r²SCAN gives CsScHf3Zr8N16 (R3m) a V/N of 17 Å^3/atom.
r²SCAN predicts that YZr4N2 (R-3m) has a V/N of 18 Å^3/atom.